| crystal | symmetry | system | theory | result |
|---|---|---|---|---|
| Mg-Hg compound MgHg2 | I4/mmm | (111)-oriented surface | r2SCAN meta-GGA | surface energy 0.51 J m-2 |
| iridium gallium silicide (Ir2Ga2Si) | P-3m1 | - | DFT (PBEsol) | density ρ 12.13 g/cm^3; energy relative to competing phases 95 meV atom⁻¹; total DOS at the Fermi energy 0.41 per eV per atom |
| CsKHg2Cd4Te7 | Cmm2 | - | HSE06 hybrid DFT | magnetic moment per atom 0.00 Bohr magnetons per atom |
| Zn2InSbO6 | R3 | temperature: 300, bands: hse06, carriers: electrons, doping: 19 | AMSET (r2SCAN's bands fitted to HSE06's, with spin-orbit coupling) | μ_n at room temperature from AMSET 182 cm² V⁻¹ s⁻¹; μ_e (AMSET, 300 K, second-best axis) 183 cm² V⁻¹ s⁻¹; ratio of POP to total scattering rate for electrons in the pristine crystal at room temperature 93 %; polar optical phonon scattering rate of electrons in the pure crystal at room temperature 36.4 per ps; electron drift mobility μ computed using AMSET at a carrier density of 10¹⁹ cm⁻³ and 300 K 168 cm² V⁻¹ s⁻¹; σ (AMSET, n_e = 10¹⁹ cm⁻³, T = 300 K) 268 S/cm |
| copper hafnium selenide (Cu2HfSe3) | C2/m | temperature: 900, bands: hse06, carriers: holes, doping: 19 | r2SCAN's bands fitted to HSE06's (with spin-orbit coupling) | HSE06+SOC band gap of the bands used 1.32 eV |
| sodium titanium chloride (Na2TiCl6) | P-3m1 | - | r2SCAN+rVV10 | magnetic moment per atom 0.00 Bohr magnetons per atom |
| TmCr6GaGe5 | Pm | - | r2SCAN meta-GGA | atomic volume 15.7 Å³ per atom |
| TcH8As4O16 | P-1 | - | HSE06+D3 | magnetic moment per atom 0.00 Bohr magnetons per atom |